Simulation summary

According to LDA on r2SCAN+rVV10 geometries, a polar o-phase (Pca21) Hf0.5Zr0.5O2 (111) film with 5 layers of metal ions and vacuum on both sides ([001] polar axis, Hf and Zr on alternating atomic planes, adsorption of 3 H2O per face plus transfer of 1 H⁺ from the positive to the negative face in each 45 Å² cell) (remark: not checked against measurements; sensitive to the arrangement of H) has a vacuum level difference between the polar faces (positive minus negative) of 0.87 eV.
At the r2SCAN+rVV10 level, a polar o-phase (Pca21) ZrO2 (001) film with 6 layers of metal ions and vacuum on both sides (polar axis c, in-plane lattice relaxed, with areas as cut, with 1 × (OH⁻ added on the positive face and H⁺ added on the negative face) per 27 Å² cell) (remark: not checked against measurements; sensitive to the arrangement of H) shows a vacuum level difference between the polar faces (positive minus negative) of 0.00 eV.
At the LDA on r2SCAN+rVV10 geometries level, a free-standing (011) film of 8 cation layers cut from polar orthorhombic (Pca21) HfO2 (polar axis c, with 3 H2O taken up on each face and 1 × (H⁺ taken off on the positive face and H⁺ added on the negative face) per 37 Å² cell) (remark: not checked against measurements; some molecules are loosely bound and turn easily; sensitive to the arrangement of H) shows a vacuum level difference between the polar faces (positive minus negative) of -0.20 eV.